DFT results

## K2TeSe3 (Cc)
r²SCAN results
remark: doubtful: it relaxed to a cell whose proportions differ from the given one's by over 8%
incompressibility: 13 GPa